Within r²SCAN, HfNb3 (No. 71) is found to have a ρλ along the worst axis of 7.44 ×10⁻¹⁶ Ω m².